DFT results

DFT-r2SCAN predicts that ScGa4AlSb6 (P3m1) has a theoretical smallest valence-to-conduction band gap at the same k-point of 0.656 eV.